Fe₃CoAl₄ (#123) by DFT (r2SCAN) => formation energy -0.3 eV per atom
MgAuAl (#216) by DFT (r2SCAN) => bulk modulus K 85 GPa
LiAgAl6 (Fm-3m) by RPA on RPBE's orbitals, for r²SCAN's lowest face => E_surf (RPA) 0.87 J/m^2
SnTe3 (C2/m), (100) surface by r²SCAN+rVV10 => E_vac − E_F 4.8 eV